First-principles data

Calculations on AlAsGa3Sb3 (space group Pm) with HSE06 hybrid DFT (remark: doubtful: it includes the strain energy of another functional's geometry) yield an alloy formation enthalpy from the Pm parent compounds Ga3AlAs4 and Ga3AlSb4 of 33.81 meV/atom.